Computed values

PBEsol on rescaled r²SCAN geometries gives the substitutional Cl-P pair (both on Cu sites) in Cu (Fm-3m) (108-site supercell, 4.59 Å apart, on lattice sites 4.37 Å apart, sharing 2 host neighbours) (remark: the same calculation in r2SCAN missed its lab check on indium's pairs in Cu and Ag) a binding energy E_b (positive values indicate an attractive interaction) of -0.059 eV.